DFT results

Q: What does PBE0 give for CsRbSnF6 (space group P3m1)?
A: The calculated E$_{g}$^dir is 8.573 eV.